CaNi4Ga6 [P-6m2]
functional: DFT (r2SCAN)
bulk resistivity times mean free path along the axis where the product is largest: 24.1 ×10⁻¹⁶ Ω m²

Rh$_{5}$Be$_{6}$Zn [Immm]
functional: DFT (r2SCAN)
bulk resistivity times mean free path along the axis where the product is largest: 15.8 ×10⁻¹⁶ Ω m²

Ni$_{7}$Rh$_{2}$Pd [P-1]
functional: DFT (r2SCAN)
bulk resistivity times mean free path along the axis where the product is largest: 9.51 ×10⁻¹⁶ Ω m²
degree of spin polarization of the current: 13 %

Co3CrN4 [I-42m]
functional: DFT (r2SCAN)
bulk resistivity times mean free path along the axis where the product is largest: 40.6 ×10⁻¹⁶ Ω m²
degree of spin polarization of the current: 41 %

ZrNi2Si2 [I4/mmm]
functional: DFT (r2SCAN)
bulk resistivity times mean free path along the axis where the product is largest: 11.7 ×10⁻¹⁶ Ω m²

Sr$_{2}$NiPt$_{4}$Ge$_{3}$ [P-4m2]
functional: DFT (r2SCAN)
bulk resistivity times mean free path along the axis where the product is largest: 53.3 ×10⁻¹⁶ Ω m²

Ca$_{3}$PtO$_{6}$ [R-3]
functional: DFT (r2SCAN)
bulk resistivity times mean free path along the axis where the product is largest: 62.9 ×10⁻¹⁶ Ω m²
degree of spin polarization of the current: -100 %

MnFe$_{2}$ [I4/mmm]
functional: DFT (r2SCAN)
bulk resistivity times mean free path along the axis where the product is largest: 75.4 ×10⁻¹⁶ Ω m²

HfCuZnSn [Pmmm]
functional: DFT (r2SCAN)
bulk resistivity times mean free path along the axis where the product is largest: 16.3 ×10⁻¹⁶ Ω m²

Ca$_{2}$InGa$_{6}$ [P-3m1]
functional: DFT (r2SCAN)
bulk resistivity times mean free path along the axis where the product is largest: 26.2 ×10⁻¹⁶ Ω m²

Hf$_{6}$PdGe$_{2}$ [P-62m]
functional: DFT (r2SCAN)
bulk resistivity times mean free path along the axis where the product is largest: 36.8 ×10⁻¹⁶ Ω m²

Ba$_{4}$SrAl$_{5}$Ge [P-6m2]
functional: DFT (r2SCAN)
bulk resistivity times mean free path along the axis where the product is largest: 80.2 ×10⁻¹⁶ Ω m²

V$_{3}$AuC$_{2}$ [P6$_{3}$/mmc]
functional: DFT (r2SCAN)
bulk resistivity times mean free path along the axis where the product is largest: 10.7 ×10⁻¹⁶ Ω m²

Y$_{4}$AuC$_{2}$Sb [P-6m2]
functional: DFT (r2SCAN)
bulk resistivity times mean free path along the axis where the product is largest: 118 ×10⁻¹⁶ Ω m²

ZrPTe [P4/nmm]
functional: r²SCAN+rVV10
bulk resistivity times mean free path along the axis where the product is largest: 294 ×10⁻¹⁶ Ω m²

Tl$_{2}$PdSe$_{2}$ [Pbam]
functional: r²SCAN+rVV10
bulk resistivity times mean free path along the axis where the product is largest: 433 ×10⁻¹⁶ Ω m²